When a Ga atom (neighbours O at 1.80, 1.86 and 1.88 Å; H at 1.64 Å; nearest metal Zn at 2.98 Å; 1.64 Å from the defect) at an O vacancy holding two H (charge +2; as one H on metal and a hydroxyl; the missing O was bonded to 2 Ga and 1 Zn; nearest metals Ga at 1.7 Å, Ga at 1.9 Å, In at 4.0 Å, Ga at 4.0 Å and Zn at 4.2 Å) in low-density a-InGaZnO4 (ρ = 5.24 g/cm³) is calculated with r2SCAN meta-GGA (remark: such values missed their lab check; a learned potential made the glass; the sign means little, as η is near 1), the quadrupole coupling C_Q of ⁷¹Ga is 13.5 MHz and the field-gradient asymmetry η is 0.91.